Calculations on the reaction Sr-O + HF → Sr-F + H-O of one molecule with one Sr-O bond in SrTiO3 with an amorphous structure (at one 2.54 Å bond picked for a low product, with the attacked Sr bonded to 7 O, and the leaving O to 1 Ti and 3 Sr at angles of 100°, 104° and 146° to the bond, in the product) with r2SCAN+rVV10 (remark: a learned potential made the glass; other bonds change too; the molecule falls apart with no barrier; the attacked bond doesn't fully break) yield an interatomic distance from the attacked Sr center to the leaving-group O of 2.77 Å, a d(Sr–F) between the attacked atom and the F from the molecule of 2.48 Å, a distance between the attacking molecule's fluorine and the transferring hydrogen of 1.65 Å and a separation between the departing oxygen and the hydrogen being transferred of 0.98 Å.